According to DFT (r2SCAN), Y3Ni2RhIn3 in #189 has a L* value of 76, an a* coordinate in CIELAB color space of -2, a CIE 1976 b* coordinate of -3 and a colour coordinate C* (CIELAB) of 4.

At the DFT (r2SCAN) level, Sc4Rh2PtGa in #166 shows a L* value of 67, an a* coordinate in CIELAB color space of 11, a CIE 1976 b* coordinate of 7 and a colour coordinate C* (CIELAB) of 13.

At the DFT (r2SCAN) level, ScAlSi2 in I-4m2 shows a L* value of 83, an a* coordinate in CIELAB color space of 2, a CIE 1976 b* coordinate of -3 and a colour coordinate C* (CIELAB) of 4.

At the DFT (r2SCAN) level, La3RhPd2In3 in #189 shows a L* value of 75, an a* coordinate in CIELAB color space of 0.00, a CIE 1976 b* coordinate of 0.00 and a colour coordinate C* (CIELAB) of 1.